Simulation summary

* MnGa4 (Im-3m), +2% biaxial strain in the (110) plane: PBEsol+DMFT (remark: not the ground state) largest lasting moment of a d shell in the paramagnet 0.670 μB, largest instantaneous moment of a d shell 2.001 μB, mass enhancement of the quasiparticles 1.693
* Sc2V2SiGe (I4mm): PBEsol+DMFT largest lasting moment of a d shell in the paramagnet 0.374 μB, largest instantaneous moment of a d shell 1.927 μB, mass enhancement of the quasiparticles 1.182
* Lu2CuO4 (I4/mmm): PBEsol+DMFT largest lasting moment of a d shell in the paramagnet 0.227 μB, largest instantaneous moment of a d shell 0.800 μB, mass enhancement of the quasiparticles 2.071
* Co4Pt5 (I4/mmm): PBEsol+DMFT largest lasting moment of a d shell in the paramagnet 1.221 μB, largest instantaneous moment of a d shell 1.781 μB, mass enhancement of the quasiparticles 2.482
* orthorhombic Co6Li2CdSi3 (Cmmm): PBEsol+DMFT largest lasting moment of a d shell in the paramagnet 0.162 μB, largest instantaneous moment of a d shell 1.331 μB, mass enhancement of the quasiparticles 1.455
* orthorhombic TaVAu4Ni2 (C222), on the lattice of TaVPt4Ni2: PBEsol+DMFT largest lasting moment of a d shell in the paramagnet 2.224 μB, largest instantaneous moment of a d shell 2.744 μB
* trigonal Ti2WMoCo8 (P3m1): PBEsol+DMFT largest lasting moment of a d shell in the paramagnet 0.402 μB, largest instantaneous moment of a d shell 1.793 μB, mass enhancement of the quasiparticles 1.510
* Ru, -0.75% uniaxial strain along [11-20]: PBEsol+DMFT largest lasting moment of a d shell in the paramagnet 0.100 μB, largest instantaneous moment of a d shell 1.584 μB, mass enhancement of the quasiparticles 1.184